compound	case	method	transition-state interatomic distance of the Zn–As bond made in the reaction [Å]	transition-state interatomic distance of the C–Ga bond made in the reaction [Å]	R(Zn-C) in the transition-state geometry, bond broken [Å]	lower bound on ν‡ (imaginary mode, absolute value) [1/cm]
clean (110)-oriented GaAs surface	reaction Zn(CH3)2(g) → ZnCH3* + CH3* (dissociative adsorption; ZnCH3 goes to the As atom and CH3 to the Ga atom) at two top atoms that surface each other across a trough (bare Ga and bare As), slab model with a 1.35 nm² lateral cell	r2SCAN+rVV10	2.72	2.24	2.06	181